{"compound": "AlN (wurtzite), B content 12.5% and Gd content 12.5% of cation sites", "system": "zero external stress, random alloy modelled by one Al36B6Gd6N48 SQS, no domain walls", "method": "DFT-PBEsol", "remark": "not checked against measurements", "elastic constant C11 [GPa]": 270, "elastic constant C12 [GPa]": 122, "elastic constant C13 [GPa]": 117, "elastic constant C33 [GPa]": 256, "elastic constant C44 [GPa]": 78}
{"compound": "gas-phase oxidative addition Ru(chd)(CO)2 + H2O → RuH(chd)(OH)(CO)2", "system": "chd: 1,3-cyclohexadiene", "method": "PW6B95-D3(BJ)//ωB97X-D3(BJ)", "remark": "the same calculation in ωB97M-V missed its lab check on activation energies; part of the path wasn't followed, so the barrier may be higher", "activation enthalpy at 298 K (from separated reactants, singlet path) [kJ/mol]": 108.4}
{"compound": "HCN on the Al-terminated (110) surface of Al3Ta", "method": "rev-vdW-DF2", "remark": "this method missed its lab check on binding energies", "harmonic free energy of adsorption at 10 Pa (200 °C) [eV]": -0.09, "harmonic free energy of adsorption at 10 Pa (300 °C) [eV]": 0.18, "harmonic free energy of adsorption at 10 Pa (400 °C) [eV]": 0.44}
{"compound": "rearranged form of amorphous SiO2 with OH", "system": "recoil ejection of O from the surface, O sitting 1.59 Å below the top atom, 2-fold coordinated to substrate Si, one run after a 12.58 eV kick straight out along the normal, lateral cell area 1.45 nm², 0 K", "method": "r2SCAN molecular dynamics", "remark": "a learned potential made the glass", "force pulling the O back (at 56.79 fs) [eV/Å]": 0.29, "force pulling the O back (at 68.79 fs) [eV/Å]": 0.06, "force pulling the O back (at 82.29 fs) [eV/Å]": 0.03, "force pulling the O back (at 94.29 fs) [eV/Å]": 0.04}
{"compound": "reaction Ti(N(CH3)2)2Cl2(g) + 2 SiCl4(g) + 4 H2(g) → TiSi2(s) + 2 CH3NCH2(g) + 10 HCl(g)", "method": "optB88-vdW//rev-vdW-DF2", "remark": "this method missed its lab check, putting depositions too far uphill", "electronic reaction energy [eV]": 11.18, "reaction free energy with each gas at 1 bar (200 °C) [eV]": 7.28, "reaction free energy with each gas at 1 bar (300 °C) [eV]": 6.53, "reaction free energy with each gas at 1 bar (400 °C) [eV]": 5.79}
{"compound": "amorphous InGaZnO4 of low density (4.75 g/cm³)", "system": "In atom (bonded to 5 O; to 6 O without the defect; 2.94 Å from the defect) at interstitial H (charge -1; as a hydroxyl; nearest metals Zn at 2.4 Å, In at 2.7 Å, In at 2.8 Å, Zn at 2.9 Å and In at 2.9 Å)", "method": "DFT (r2SCAN)", "remark": "such values missed their lab check, which had only other elements; a learned potential made the glass; metals trap two of the electrons, and in HSE06 such forms are almost never as stable as charge +1; includes a lasting rearrangement of the glass; the sign means little, as η is near 1", "quadrupole coupling C_Q of ¹¹⁵In [MHz]": -86, "field-gradient asymmetry η": 0.96}
{"compound": "polar Pca2₁ HfO2 containing Sc on 12.5% of cation sites together with compensating O-site vacancies on 3.12% of O sites", "system": "(001) film, +2% biaxial strain, Hf28Sc4O62 SQS cell, single domain, axis 1 = long axis, axis 3 ∥ P (fluorite reference)", "method": "DFT (r2SCAN)", "remark": "not checked against measurements", "piezoelectric constant d33,f of a clamped film (along its normal) [pm/V]": -4.28}
{"compound": "thermal Ru ALD on the Ru(0001) surface with Ru(PhEt)(1,3-CHD) precursor followed by CH3CH2OH co-reactant", "system": "doses: 10 Pa for 2 s then 100 Pa for 10 s, with 5 s purges, PhEt: ethylbenzene, chd: 1,3-cyclohexadiene", "method": "a mean-field microkinetic model on rev-vdW-DF2 (worse than guessing on published processes)", "remark": "this model missed its lab check; the model has no sink for the precursor's carbon, so any that stays limits growth; no growth of Ru, with solid C favoured; that may be false, as this functional puts deposition too far uphill", "net Ru growth per cycle (100 °C) [atoms/nm²]": 0.00, "net Ru growth per cycle (200 °C) [atoms/nm²]": 0.00, "net Ru growth per cycle (300 °C) [atoms/nm²]": 0.00, "net Ru growth per cycle (400 °C) [atoms/nm²]": 0.00}
{"compound": "AlN(10-10) with every surface Al capped by one NH2 and every surface N by one H", "system": "reaction N-AlMeCl* + H → N-AlCl(CH2)* + H2 (hydrogen abstraction by a radical; following N-H* + AlMe2Cl → N-AlMeCl* + CH4; the grafted Al is bonded to one N and one NH2 of the surface), periodic cell with a 0.93 nm² cross section", "method": "rev-vdW-DF2//r2SCAN+rVV10", "remark": "not checked against measurements; no other adsorption site was searched", "adsorption energy before reaction (negative if bound) [eV]": -0.21}
{"compound": "outward diffusion of H at the Al-terminated γ-TiAl(110) surface", "system": "indices of the four-atom cell, 1.5 H atoms/nm², from its most stable site 2.15 to 4.3 Å deep to that up to 2.15 Å deep, no tunneling", "method": "rev-vdW-DF2 + harmonic transition-state theory", "remark": "not checked against measurements", "log10 of the rate constant in s⁻¹ (200 °C)": 11.6, "log10 of the rate constant in s⁻¹ (300 °C)": 11.9, "log10 of the rate constant in s⁻¹ (400 °C)": 12.1}
{"compound": "orthorhombic BaPd4B", "space_group": "Pnma", "system": "r²SCAN meta-GGA geometry, axes labelled c, a, b from longest to shortest", "method": "DFT (r2SCAN)", "product ρλ of resistivity and mean free path (constant mean free path, along a) [×10⁻¹⁶ Ω m²]": 18.8, "product ρλ of resistivity and mean free path (constant mean free path, along b) [×10⁻¹⁶ Ω m²]": 34.5, "product ρλ of resistivity and mean free path (constant mean free path, along c) [×10⁻¹⁶ Ω m²]": 61.0, "product ρλ of resistivity and mean free path (constant mean free path, from the conductivity's mean over directions) [×10⁻¹⁶ Ω m²]": 30.4}
{"compound": "the gas-phase dissociative ionization e⁻ + MoMeCl4 → MoMeCl3⁺ + Cl + 2 e⁻", "method": "B2GP-PLYP-D3(BJ)//ωB97X-D3(BJ)", "remark": "not checked against measurements", "thermochemical threshold energy at 0 K [eV]": 10.52}